potassium tin oxide (KSnO₃) (space group P4mm, tetragonal) (+3.6% shear strain between [100] and [001]) was studied in DFT (PBE), where its average DOS within approximately ±0.2 eV of the Fermi level equals 0.985 states/eV per atom, its strain energy Es equals 1.363 meV per atom and its τ equals 0.698 GPa.
Au₃In₂Sn intermetallic (space group C2/m, monoclinic) was studied in DFT (PBE), where its V/N equals 23.0 A^3/atom.